Within DFT (PBE), rhombohedral BiAlO₃ (No. 160) is found to have an enthalpy of formation of -2.04 eV/atom.
Ru4Ge3Pb (R3) was studied in DFT (PBE), where its enthalpy of formation equals -0.01 eV/atom.